Computed values

crystal; system; theory; remark; result
amorphous Si3N4, surface groups: 4.3 NH2/nm² + 4.3 NH/nm²; "reaction [C5H7O2]* + Mo(CO)6 → [C5H7O2]Mo(CO)5* + CO at a full inhibitor layer of acetylacetone (enol) (bound by Hacac + NH2* → C5H7O2* + NH3; 3.4 per nm²), 1.16 nm² supercell, gas pressure 10 Pa"; transition-state theory on rev-vdW-DF2//r²SCAN+rVV10; "not checked against measurements; its edge-sharing tetrahedra may be unusually reactive; one patch of a glass that a learned potential made; the slab has a lower form; with estimated vibrations"; "kB T² d ln k/dT for the reaction from the adsorbed state at 250 °C 1.15 eV; log10(k/s⁻¹) from the adsorbed state at 250 °C 2.1; log10(k_−1/s⁻¹) for the reverse step at 250 °C 9.3; log10 of the fraction of impinging molecules that react at 250 °C -11.4"
a-SiO2 with a surface OH coverage of 4.1 per nm²; "reaction O-H* + Ru(tmm)(CO)3 → O-Ru(CO)3(tmm·H)* (Ru(tmm)(CO)3 = tricarbonyl(trimethylenemethane)ruthenium) at a full inhibitor layer of (tert-butyl)(dimethylamino)dimethylsilane (bound by SiMe2(tBu)(NMe2) + H* → SiC6H15* + C2H7N; 2.1 per nm²), 1.45 nm² supercell, gas pressure 10 Pa"; transition-state theory on HSE06-D3(BJ)//r²SCAN+rVV10; "not checked against measurements; from a constrained structure, not a true saddle; one patch of a glass that a learned potential made; the slab has a lower form; with estimated vibrations"; "kB T² d ln k/dT for the reaction from the adsorbed state at 250 °C 1.84 eV; log10(k/s⁻¹) from the adsorbed state at 250 °C -5.8; log10(k_−1/s⁻¹) for the reverse step at 250 °C 5.7; log₁₀ of the forward reaction rate per surface site (s⁻¹) at 250 °C, back reaction ignored -13.6"